r2SCAN run on niobia (P212121, orthorhombic) finished: frequency of the highest polar LO mode = 968 cm⁻¹
HSE06+SOC run on BiO6TeY (P-31c, trigonal), p-type transport finished: S (900 K, doping 1e+18 cm⁻³) = 603 uV/K, S (900 K, doping 1e+19 cm⁻³) = 406 uV/K, S (900 K, doping 1e+20 cm⁻³) = 228 uV/K, S (900 K, doping 1e+21 cm⁻³) = 104 uV/K
r2SCAN run on Bi2CaO6Pd (R3, rhombohedral) (remark: without LO-TO splitting) finished: highest Γ-point phonon frequency = 640 cm⁻¹
HSE06 run on AlF6InMg (P312, trigonal) finished: high-frequency relative permittivity = 2.26, index of refraction (n) = 1.50, birefringence Δn = 0.001, sub-bandgap reflectance = 0.040, α_el = 9.58 Å³ per formula unit
r2SCAN+U run on Mg14NiO16V (P4/mmm, tetragonal), at 600 K finished: median mean free path Λ of thermal energy carriers = 78 nm, v_median of heat-carrying phonons = 5.9 km/s, κ-weighted median phonon relaxation time = 14 ps
r2SCAN+rVV10 and r2SCAN run on stannite Cu2SiTe4Zn (I-42m, tetragonal) finished: effective e_33 along the optimum direction = 0.09 C/m², highest longitudinal piezoelectric charge constant d = 1.1 pC/N, largest shear component of the piezoelectric strain tensor = 2.6 pC/N, hydrostatic charge coefficient d_h (absolute value) = 0.0 pC/N, largest longitudinal piezoelectric voltage constant = 10.0 mV m/N, highest thickness coupling coefficient k_t² = 0.1 %
HSE06+SOC run on molybdenum dioxydibromide (Cc, monoclinic), p-type transport finished: S (900 K, doping 1e+18 cm⁻³) = 756 uV/K, S (900 K, doping 1e+19 cm⁻³) = 558 uV/K, S (900 K, doping 1e+20 cm⁻³) = 361 uV/K, S (900 K, doping 1e+21 cm⁻³) = 174 uV/K
r2SCAN run on AlB2O6Sc (R-3, rhombohedral) finished: averaged Sc self-IFC = 229 N/m, averaged Al self-IFC = 290 N/m, averaged B self-IFC = 630 N/m, averaged O self-IFC = 360 N/m
r2SCAN run on Ga2AlN3 (Imm2), at 600 K finished: cutoff frequency for 50% of the phonon heat transport = 113 cm⁻¹, cutoff frequency for 90% of the phonon heat transport = 241 cm⁻¹
r2SCAN run on LaS6Sc3 (P21/m, monoclinic), at 600 K finished: median speed of the phonons responsible for heat conduction along the easiest heat-flow direction = 1.9 km/s, median τ of heat-carrying phonons along the κ_max direction = 2.3 ps
r2SCAN run on AlCo2SbTa2 (I-42d, tetragonal) finished: root-mean-square displacement of Ta along one axis at 298 K = 0.055 Å, root-mean-square displacement of Co along one axis at 298 K = 0.057 Å, root-mean-square displacement of Al along one axis at 298 K = 0.066 Å, root-mean-square displacement of Sb along one axis at 298 K = 0.056 Å
r2SCAN run on zircon-type thorium orthosilicate, at 300 K finished: median mean free path Λ of thermal energy carriers = 92 nm, v_median of heat-carrying phonons = 3.1 km/s, κ-weighted median phonon relaxation time = 26 ps
r2SCAN+rVV10 run on SeSnTe (C2/m, monoclinic), at 600 K finished: lattice thermal conductivity along the a axis = 0.82 W/(m K), lattice thermal conductivity along the b axis = 2.2 W/(m K), κ_lat (c axis) = 2.2 W/(m K)
r2SCAN+rVV10 run on As3Cd2I (C2/c, monoclinic) finished: root-mean-square displacement of Cd along one axis at 0 K = 0.047 Å, root-mean-square displacement of As along one axis at 0 K = 0.042 Å, root-mean-square displacement of I along one axis at 0 K = 0.048 Å
r2SCAN run on AsCrTe (Pca21, orthorhombic) finished: phonon free energy F_ph(50 K) = 31 meV per atom, phonon free energy F_ph(100 K) = 27 meV per atom, phonon free energy F_ph(200 K) = 9 meV per atom, phonon free energy F_ph(298 K) = -21 meV per atom, phonon free energy F_ph(600 K) = -154 meV per atom, phonon free energy F_ph(1000 K) = -389 meV per atom
r2SCAN and r2SCAN+rVV10 run on GeMgSb2 (I-42d, tetragonal) finished: frequency of the highest polar LO mode = 275 cm⁻¹